Simulation summary

Crystal; Space group; System; Theory; Minimum swap energy ΔE_swap over pairs of unlike atoms [eV]
monoclinic ordered HgSnSb0.5P1.5; C2, no. 5; elements: metals; r²SCAN+rVV10; 0.63